Calculated properties

We ran r²SCAN+rVV10 on a bilayer of GaSe-type Ga2SeTe (Se-Ga-Ga-Te from the bottom) on GaSe-type Ga2SeTe (Te-Ga-Ga-Se from the bottom) in AbbA AccA stacking (sites lettered from the bottom, anions in capitals) (remark: not checked against measurements) and found that its ΔE relative to AbbA BaaB stacking is 77.55 meV per unit cell and its perpendicular distance between facing atomic planes of neighbouring layers is 3.994 Å. We ran HSE06-D3(BJ) on r²SCAN+rVV10 geometries on a bilayer of GaSe-type GaInSe2 (Se-Ga-In-Se from the bottom) on GaSe-type GaInSe2 (Se-In-Ga-Se from the bottom) midway between AbbA BaaB and AbbA CbbC stacking (site order: bottom to top, uppercase = anion) (remark: not checked against measurements; sensitive to the layer spacing, which this method didn't relax) and found that its ΔE relative to AbbA BaaB stacking is 19.66 meV per unit cell. When a bilayer of GaSe-type GaInS2 (S-In-Ga-S from the bottom) on GaSe-type GaInS2 (S-Ga-In-S from the bottom) in AbbA AccA stacking (site order: bottom to top, uppercase = anion) is calculated with HSE06-D3(BJ) on r²SCAN+rVV10 geometries (remark: not checked against measurements; sensitive to the layer spacing, which this method didn't relax), the ΔE relative to AbbA BaaB stacking is 101.39 meV per unit cell.